Calculated properties

* Zn/W co-doped rocksalt GaN with 25% Zn and 8.33% W on the cation sites, zero stress, one Ga32Zn12W4N48 special quasirandom structure (SQS): r²SCAN+rVV10 (remark: this method missed its lab check) energy relative to the wurtzite phase 608.9 meV per formula unit
* F-atom loss on electron ionization of gaseous TiF4(PH3) (products: TiF3(PH3)⁺ + F + 2 e⁻): CCSD(T)//ωB97X-D3(BJ) (remark: not checked against measurements; some of this molecule's thresholds have a large triples correction) thermodynamic threshold energy at 0 K 12.87 eV
* amorphous In-Ga oxide (In:Ga = 2:1), O atom (bonded to 3 In at 2.05 to 2.15 Å), defect-free, quenched sample 7: r2SCAN meta-GGA (remark: such values missed their lab check; a learned potential made the glass) ¹⁷O QCC (C_Q) 3.66 MHz, η (EFG) 0.66
* aluminum nitride (AlN), vanadium-for-Al substitution, charge +1, spin 1/2, about Cs symmetry, nucleus: Al with 4 N at 1.87 to 1.92 Å, 3.14 Å from the atom with the most spin, mean of 2 alike: r²SCAN on HSE06 geometries (remark: sensitive to the k-mesh; the isotropic part lacks core polarization) ²⁷Al isotropic hyperfine coupling constant 13.1 MHz, b(²⁷Al) = (A_∥ − A_iso)/2 1.20 MHz
* hydroxylated monoclinic HfO2(-111) with terminal and bridging OH densities of 2.3 and 2.3 nm⁻² respectively, band of the Hf-F stretch of F bonded to Hf and W (mixed with the antisymmetric W-F stretch of F bonded to Hf and W; skeletal bend at W bonded to five F and two O; the lower in wavenumber of 2 such; one mode per cell) at the reacting site after the step O-H* + WF6 → O-WF5* + HF, cell area 1.3 nm²: r²SCAN+rVV10 (remark: other bonds also changed, which the equation doesn't show; the product may have lower forms) mean bond length ⟨r⟩ of the stretching bonds 2.114 Å, axial component of the bond's Cartesian interatomic force constant 6.1 eV/Å², share of the assigned vibration in the band 47 %
* monoclinic ZrO2, defect pair of a N-for-O substitution and a Ta-for-Zr substitution, charge -1, at a 4-fold site of O, C1 symmetry, atom: the defect's N, with 1 Ta, 3 Zr and 1 O as neighbours: PBEsol at r²SCAN's lattice Einstein wavenumber ν̃_E in the stiffest direction with the remaining atoms held fixed 611 cm⁻¹
* zinc indium gallium oxide (ZnInGaO4) (No. 160), Ag-for-In substitution, ordered configuration, charge state 0, spin S = 2/2, n_def = 1 × 10²⁰ cm⁻³: PBEsol (partly with r²SCAN force constants) + T-matrix and Boltzmann transport (remark: the same calculation in r2SCAN missed its lab check; leaves out scattering by the defect's spin or reorientation; the change in the bonds probably reaches beyond the atoms calculated; the real, disordered material conducts heat much less well) mean phonon relaxation rate due to defect scattering at 0.5 THz 0.0097 ns⁻¹, mean phonon relaxation rate due to defect scattering at 1 THz 0.16 ns⁻¹, mean phonon relaxation rate due to defect scattering at 1.5 THz 0.89 ns⁻¹, mean phonon relaxation rate due to defect scattering at 2 THz 2.6 ns⁻¹, mean phonon relaxation rate due to defect scattering at 3 THz 39 ns⁻¹, mean phonon relaxation rate due to defect scattering at 4 THz 19 ns⁻¹
* bare RuO2(110), ordered monolayer of the carboxylic acid C19H38O2 (R-COOH → RCOO* + H*, R = octadecyl, H* on a surface anion), 3.4 molecules per nm², 2 per cell: optB88-vdW on rev-vdW-DF2 geometries (remark: not checked against measurements; r2SCAN+rVV10's magnetism here may be an artefact; without spin, though the layer may be magnetic) average reaction energy per adsorbate (uncoated surface and gas as reference, negative = favourable) -4.51 eV
* amorphous indium gallium zinc oxide with an atomic ratio of In:Ga:Zn = 1:3:6, O atom (bonded to 3 Ga; 3.17 Å from the defect) at an O vacancy holding one H (charge -1; as H on metal; the missing O was bonded to 1 Ga and 3 Zn; nearest metals Zn at 1.7 Å, Ga at 1.8 Å, Zn at 2.1 Å, Zn at 2.1 Å and Ga at 3.4 Å): r2SCAN meta-GGA (remark: such values missed their lab check; a learned potential made the glass; it may ionize in a larger cell; metals trap two of the electrons, and in HSE06 such forms are almost never as stable as charge +1) ¹⁷O QCC (C_Q) 4.74 MHz, η (EFG) 0.54
* gaseous W(NH2NH)(OH)F4: ωB97X-D3(BJ) permanent electric dipole moment (μ) 5.19 D
* tantalum silicide (TaSi2) (No. 180), Cd-for-Si substitution: r2SCAN meta-GGA net Bader charge of cadmium -0.17 e, Cd magnetic moment 0 Bohr magnetons, defect relaxation volume 8.8 Å3, d_min(Cd-Si) 2.62 Å, d_min(Cd-Ta) 2.71 Å
* hafnium nitride (HfN) (No. 225), free-standing [110] nanowire (d = 1.28 nm), 36-atom Hf18N18 repeat unit: r2SCAN meta-GGA (remark: magnetic here, unlike the bulk, perhaps spuriously; another spin state competes) highest atom-resolved magnetic moment 0.43 Bohr magnetons, min. on-site moment μ_min (negative if antiparallel to μ_max) -0.43 Bohr magnetons, net magnetic moment per 36-atom cell (sum of atomic moments) 0.41 Bohr magnetons
* SiC (No. 186), chromium on the silicon sublattice at a threading edge dislocation with b = 1/3⟨11-20⟩, polytype 4H, 1/3⟨11-20⟩(1-100) slip system, ξ = [0001], minimum-energy core among those found, linear defect density of 1 per 10.1 Å: HSE06 on r²SCAN geometries (remark: not checked against measurements) most stable charge state at the dislocation core with the Fermi level at mid-gap -1 e, stable q (bulk site, E_F − E_V = E_g/2) 0.00 e, core-site defect level (0/-1) above bulk E_v 1.27 eV, (+1/0) transition level above the bulk valence band maximum for the defect in bulk material 0.03 eV, (0/-1) transition level above the bulk valence band maximum for the defect in bulk material 2.35 eV, (-1/-2) transition level above the bulk valence band maximum for the defect in bulk material 3.00 eV
* a free-standing (-111) film of 6 cation layers cut from monoclinic (P21/c) ZrO2, bare, doped with 2 Ga for Zr and 1 O vacancy per 44 Å² cell, dopants in the outermost cation layer: LDA on r²SCAN+rVV10 geometries (remark: the same calculation in r2SCAN+rVV10 missed its lab check) E_seg(Ga) vs. slab center, negative means segregation is favored -0.782 eV per Ga
* Si3N4 on the polar faces of GaN, N dangling bond (backed by two Si and one Ga) (charge +1; 1.3 Å into the amorphous Si3N4 from the interface at the Ga face (0001) of GaN; nearest its centre are N at 0.0 Å, Si at 1.7 Å and Si at 1.8 Å) in a stack: PBEsol on HSE06 geometries (remark: atoms' shifts narrowly missed their lab check; one small model of the interface; includes a wider rearrangement of the stack) initial-state N 1s BE with the defect minus that without it, for one atom 2.9 Å from the defect center 0.37 eV, defect-induced initial-state N 1s binding-energy shift for one atom 3.0 Å from the defect center (3rd highest value among 3 site types at that distance) -0.07 eV, initial-state N 1s core-level shift (CLS) in binding energy due to the defect for a single atom at 3.0 Å from its centre (2nd highest in value of 3 inequivalent sites there) 0.10 eV, change in N 1s binding energy on introducing the defect (initial-state model, single-atom value, highest among 3 kinds of site 3.0 Å from the defect centre) 0.24 eV, initial-state Ga 2p BE with the defect minus that without it, for one atom 3.1 Å from the defect center 0.80 eV, initial-state N 1s BE with the defect minus that without it, for one atom 3.1 Å from the defect center 0.11 eV
* bare Pt(111) substrate, ordered monolayer of the phosphonic acid C2H7O3P (R-PO(OH)2 → RPO3H* + ½ H2, R = ethyl), Γ = 5 molecules nm⁻², 1/cell: r²SCAN+rVV10 on rev-vdW-DF2 geometries (remark: not checked against measurements) work function of the surface without the monolayer 5.84 eV
* P6₃mc phase of InN with 1.39% of its indium atoms replaced by carbon (4.5×10²⁰ cm⁻³), q = 0 dopants in a periodic supercell, undoped-host r2SCAN lattice parameters, site symmetry C_s, scalar-relativistic: TASK on r²SCAN geometries (remark: the same calculation in HSE06 missed its lab check) electron optical mass parallel to c for the rigid-band host at equal carrier concentration 0.288 m_0, conductivity effective mass perpendicular to c (pristine host, rigid-band model, same electron density) 0.318 m_0
* indium arsenide (InAs), Al at an interstitial site, charge state +3, free-carrier scattering neglected: HSE06 (partly with r²SCAN force constants) + T-matrix and Boltzmann transport (remark: the same calculation in r2SCAN missed its lab check on dopants that give free carriers; the defect's scattering is probably a little low) lattice thermal conductivity (LTC) with 1 × 10^17 defects/cm^3 at T = 300 K 27.2 W/(m·K), phononic thermal conductivity at 300 K with 1 × 10¹⁸ defects per cubic centimeter 26.8 W/(m·K), κ_ph (T = 300 K, n_def = 1 × 10¹⁹ cm⁻³) 23.6 W/(m·K), lattice thermal conductivity (LTC) with 1 × 10^20 defects/cm^3 at T = 300 K 14.9 W/(m·K), phonon heat conductivity for 1 × 10²¹ defects per cubic centimeter at 300 K 7.31 W/(m·K)
* a single F adatom on W(100): transition-state theory on RPBE (remark: the same calculation in r2SCAN+rVV10 missed its lab check on barriers; the prefactor is assumed, and may be tenfold off) jump rate per path along the easiest diffusion direction at 25 °C 5.2e+09 s⁻¹, jump rate per path along the easiest diffusion direction at 100 °C 2.7e+10 s⁻¹, jump rate per path along the easiest diffusion direction at 250 °C 1.9e+11 s⁻¹, jump rate per path along the easiest diffusion direction at 400 °C 6.1e+11 s⁻¹
* bare (110)-oriented RuAl surface, ordered monolayer of the sulfonic acid C10H5F17O3S (R-SO3H → RSO3* + ½ H2, R = 1H,1H,2H,2H-perfluorodecyl), Γ = 3.19 molecules nm⁻², 2/cell: BEEF-vdW on rev-vdW-DF2 geometries (remark: this kind of calculation missed its lab check; r2SCAN+rVV10's magnetism here may be an artefact; such changes were mostly too negative) work function change upon coating 0.64 eV
* the reaction SiH3Cl* → SiH2Cl* + H* on Ru/Si-terminated CsCl-type RuSi(110) precovered with 7.2 Cl per nm², 0.97 nm² cell: harmonic transition-state theory on rev-vdW-DF2 (remark: this method missed its lab check on clean surfaces' barriers; the layer rearranges into a higher form than its reference, and a lower one may exist; the surface itself rearranges) log10 of the forward rate coefficient in s⁻¹ at 200 °C 9.9, log10 of the forward rate coefficient in s⁻¹ at 300 °C 10.4, log10 of the forward rate coefficient in s⁻¹ at 400 °C 10.8
* interstitial Mg in amorphous TiB2, relaxed from the largest voids, site-averaged: PBEsol on r²SCAN geometries (remark: not checked against measurements; a learned potential made the glass; the glass settled further at some sites; an estimate, as the glass settled further at some sites) solution energy referenced to bulk Mg 0.12 eV
* amorphous indium gallium zinc oxide with an atomic ratio of In:Ga:Zn = 1:2:1, metal with a share of the trapped electrons at an O vacancy holding one H (charge -1; with two electrons trapped on metals): HSE06 on r²SCAN geometries (remark: such values missed their lab check; a learned potential made the glass; some sites may ionize in a larger cell; most sites are probably less stable than at charge +1) mean abs(C_Q) of ⁶⁷Zn for 7 sites with Zn as that atom 21.3 MHz, ⁶⁷Zn C_Q magnitude (min of 7 Zn sites) 16.9 MHz, maximum magnitude of the ⁶⁷Zn quadrupolar coupling constant C_Q over 7 sites where that atom is Zn 29.5 MHz, spread (1 s.d.) in the absolute value of the nuclear quadrupole coupling constant C_Q of ⁶⁷Zn among 7 sites where the atom is zinc 5.6 MHz
* gas-phase dissociation Zr(MeCp)(OMe) → Zr(MeCp) + OCH3: CCSD(T)//ωB97X-D3(BJ) (remark: not checked against measurements; a ground state's spin is unsure) energy required to break the bond at T = 0 K 5.39 eV
* α-Al2O3, defect pair of a La-for-Al substitution and an O-site vacancy, μ_tot(q = +2) = 0 μB, μ_tot(q = +1) = 1 μB, q = +1 in a metastable atomic configuration: HSE06 hybrid DFT ε(+2/+1) − E_v 4.37 eV, E_c − ε(+2/+1) 3.75 eV
* near-interfacial V_O center in the Al2O3 (amorphous)/β-Ga2O3(-201) stack, a-Al2O3 side, 1.4 Å from interface 1, site with 3 Al nearest neighbors: TASK (remark: one site in one model; shallow levels aren't counted; a lower structure may be missing) stable defect charge with Fermi energy at the valence band top of β-Ga2O3 2 e, lowest-formation-energy charge state, E_F at CBM of β-Ga2O3 0.00 e
* the reaction CNH* → CN* + H* on Al/Cu-terminated η2-CuAl(001) (axes b < c < a): RPBE//rev-vdW-DF2 (remark: not checked against measurements) ΔE_rxn (species adsorbed separately) -0.76 eV
* amorphous indium gallium zinc oxide with an atomic ratio of In:Ga:Zn = 1:1:2, O atom (bonded to 1 Ga and 2 Zn; 3.65 Å from the defect) at an O vacancy holding one H (charge +1; as H on metal; the missing O was bonded to 1 Ga and 2 Zn; nearest metals Ga at 1.9 Å, Zn at 1.9 Å, Zn at 2.5 Å, Ga at 3.3 Å and Zn at 3.4 Å): r2SCAN meta-GGA (remark: such values missed their lab check; a learned potential made the glass) ¹⁷O QCC (C_Q) -3.28 MHz, η (EFG) 0.81
* the reaction Rh(cod)(Cp)* → Rh(cod)* + (Cp)* on Rh(211) precovered with 7.9 NH per nm², 1.78 nm² cell, cod: 1,5-cyclooctadiene: harmonic transition-state theory on r²SCAN+rVV10//rev-vdW-DF2 (remark: the same calculation in rev-vdW-DF2 missed its lab check on clean surfaces' barriers; the slab's lower magnetic state isn't used; may be too fast, as any rise to the separated fragments isn't counted) log10 of the forward rate coefficient in s⁻¹ at 200 °C -8.2, log10 of the forward rate coefficient in s⁻¹ at 300 °C -4.7, log10 of the forward rate coefficient in s⁻¹ at 400 °C -2.2, log10 of the reactive sticking coefficient at 300 °C, neglecting site blocking by the layer -11.8
* H interstitial adjacent to the Ga-terminated GaAs(001)/HfO2 interface, 0.7 Å into the amorphous HfO2 from interface 2, the lower cation-terminated (001) face of GaAs against HfO2, bonded to 1 O at charge +1, bonded to 1 O at charge -1: TASK (remark: one site in one model; the H stays a proton, with its electrons on the stack's own atoms; the same calculation in HSE06 missed its lab check) defect transition level (+1/-1) above E_V of GaAs 1.45 eV
* OH/H-terminated Si(100)-(2×1) (one of each per dimer, all OH on the same side of the dimer row), reaction O-H* + O-Ta(NMe2)4* → (O)2Ta(NMe2)3* + HNMe2 (later ligand exchange; following O-H* + Ta(NMe2)5 → O-Ta(NMe2)4* + HNMe2; the grafted Ta is bonded to one O of the surface), 1.18 nm² supercell: r²SCAN+rVV10 (remark: may be largely strain) ΔZPE (reactants → separated products) -0.02 eV
* α-cristobalite SiO2(101) with 4.9 single silanols per nm², band of the O-H stretch of weakly hydrogen-bonded OH bonded to Si (one mode per cell) at the reacting site after the step O-H* + Hf(OiPr)4 → O-Hf(OiPr)3* + iPrOH, 1.6 nm² cell: rev-vdW-DF2 (remark: such values missed their lab check in r2SCAN+rVV10; the product may have lower forms) harmonic vibrational frequency 3605 cm⁻¹